First-principles data

gaseous SbI3, name: antimony triiodide
functional: ωB97M-V//ωB97X-D3(BJ)
I 5p share of the orbital emptied by vertical ionization: 68 %
Sb 5p share of the orbital emptied by vertical ionization: 20 %
Sb 5s share of the orbital emptied by vertical ionization: 11 %
root-mean-square radius of the orbital emptied by vertical ionization: 2.6 Å

amorphous Ga2O3, O atom (bonded to 4 Ga at 1.95 to 2.22 Å), defect-free, quenched sample 3
functional: r²SCAN with semicore states
remark: such values missed their lab check; a learned potential made the glass
quadrupole coupling C_Q of ¹⁷O: 4.52 MHz

amorphous InZnO_x (In/Zn = 1/1), O atom (of those within 4 Å) whose 1s level changes most at an O vacancy (charge 0)
functional: LAK with a full core hole on r²SCAN geometries
remark: such values missed their lab check; a learned potential made the glass; some sites may ionize in a larger cell; some sites aren't minima in HSE06; some sites include a lasting rearrangement of the glass
shift of the onset of the O K-edge absorption (relative to the same atom without the defect, mean over 15 sites): -0.26 eV
shift of the onset of the O K-edge absorption (relative to the same atom without the defect, lowest of 15 sites): -0.74 eV
shift of the onset of the O K-edge absorption (relative to the same atom without the defect, highest of 15 sites): 0.33 eV
scatter (1σ) of the shift of the onset of the O K-edge absorption (over 15 sites): 0.29 eV
shift of the onset of the O K-edge absorption (relative to the same atom without the defect, mean over the 5 sites where it's bonded to 2 In and 2 Zn): -0.38 eV
shift of the onset of the O K-edge absorption (relative to the same atom without the defect, mean over the 5 sites where it's bonded to 1 In and 3 Zn): 0.01 eV

bixbyite In2O3, As replacing O (As(O)), charge +1, As relaxed off the site
functional: r2SCAN
displacement of As from the lattice site: 0.93 Å

reduced-density amorphous InGaZnO4 (ρ = 5.53 g cm⁻³), Ga atom (bonded to 4 O; 3.05 Å from the defect) at an O vacancy (charge +2; the missing O was bonded to 2 In and 1 Ga; nearest metals In at 2.4 Å, In at 2.5 Å, Ga at 2.9 Å, Ga at 3.0 Å and Zn at 3.1 Å)
functional: r2SCAN
remark: such values missed their lab check; a learned potential made the glass
quadrupole coupling C_Q of ⁷¹Ga: -15.5 MHz
field-gradient asymmetry η: 0.77

reactant adduct of the vapor-phase abstraction step RhCl(CO)2 + CH3 → Rh(CO)2 + CH3Cl, doublet
functional: r²SCAN-D4//ωB97X-D3(BJ)
remark: not checked against measurements
enthalpy at 298 K relative to the separated reactants: -92.2 kJ/mol

bond-breaking step that turns adsorbed Hf(NH)I4 into adsorbed Hf(NH)I3 plus iodine adatom on Hf/N-terminated HfN(100)
functional: r²SCAN+rVV10//rev-vdW-DF2
remark: the same calculation in rev-vdW-DF2 missed its lab check; the program warned about an electronic state
activation barrier from the adsorbed reactant: 0.33 eV

gaseous SnCl4(NMe3), name: tetrachloro(trimethylamine)tin
functional: ωB97X-D3(BJ)
zero-point energy: 3.544 eV

tetragonal (P42/nmc) Hf0.5Zr0.5O2 with Ti on 6.25% of the cation sites, clamped to the polar phase's (111) plane at +1% biaxial strain, in its own lowest orientation, one quasi-random Hf15Zr15Ti2O64 cell
functional: r²SCAN+rVV10
remark: this method missed its lab check
energy relative to the polar Pca21 film: 34.2 meV per formula unit

gas-phase dissociative ionization e⁻ + AlH(iPr) → AlH + iPr⁺ + 2 e⁻
functional: ωB97M-V//ωB97X-D3(BJ)
remark: not checked against measurements
thermochemical threshold energy at 0 K: 8.62 eV

the reaction CH2NH* → CH2* + NH* on C49-TiSi2(021)
functional: non-spin-polarized r²SCAN+rVV10//rev-vdW-DF2 in VASP
remark: the same calculation in rev-vdW-DF2 missed its lab check; these minima needn't be the lowest
forward barrier from the local minimum just before the transition state: 0.267 eV
reverse barrier from the local minimum just after the transition state: 1.391 eV

a-Al2O3 slab with 7.2 surface OH per nm², reaction Mo(CO)6 → Mo(CO)5* + CO at a full inhibitor layer of isopropanol (bound by iPrOH + OH* → C3H7O* + H2O; 3.6 per nm²), less one molecule per cell,, 1.11 nm² cell, gas at 10 Pa
functional: transition-state theory on rev-vdW-DF2//r²SCAN+rVV10
remark: not checked against measurements; one patch of a glass that a learned potential made; the slab has a lower form; with estimated vibrations
log10 of the net rate per site in s⁻¹, ignoring competing reactions (150 °C): -14.8
log10 of the net rate per site in s⁻¹, ignoring competing reactions (250 °C): -12.0
log10 of the net rate per site in s⁻¹, ignoring competing reactions (350 °C): -10.0

outward diffusion of O at the Al/Co-terminated CoAl(110) surface, the most weakly bound atom of an adsorbed layer of 10.3 O atoms/nm² (7 per cell), with the others left on the surface, from its most stable site up to 2.15 Å deep to that on the surface
functional: RPBE + harmonic transition-state theory on rescaled rev-vdW-DF2 geometries and vibrations
remark: not checked against measurements; metastable, as a structure with another adatom moved lies lower; magnetic, but relaxed without spin
log10 of the rate constant in s⁻¹ (200 °C): 13.0
log10 of the rate constant in s⁻¹ (300 °C): 13.1
log10 of the rate constant in s⁻¹ (400 °C): 13.1

HfCl4 adsorbed on Si(111), with one OH on each top Si atom, coverage 0.87 per nm², intact
functional: RPA+rSE@PBEsol//r²SCAN+rVV10
remark: not checked against measurements; an idealized termination
adsorption energy (negative if bound): -1.29 eV

Mo(110)/a-Al2O3/Mo(110) MIM structure with 6.2 added oxygen atoms per nm², O atom (bonded to 1 Al at 1.75 Å and 2 Mo at 2.01 to 2.20 Å; 1.7 Å into the amorphous Al2O3 from the electrode's outer plane) in a stack
functional: r²SCAN ΔSCF
remark: atoms' shifts narrowly missed their lab check; one small model of the interface; the stack has a lower, rebuilt form; the oxide's binding energies are probably too high
core-level O 1s binding energy (from the Fermi level, calibrated to one measured line): 530.10 eV

bulk GaN (P63mc) in which beryllium occupies 2.78% of the gallium positions (impurity density 1.2×10²¹ cm⁻³), periodic array of neutral dopants, at the undoped r2SCAN lattice, no spin-orbit coupling
functional: HSE06 on r²SCAN geometries
remark: not checked against measurements
Fermi level below the valence band edge (undoped host with as many holes in rigid bands): 0.166 eV
density of states at the Fermi level (undoped host with as many holes in rigid bands): 1.1e+22 per eV per cm³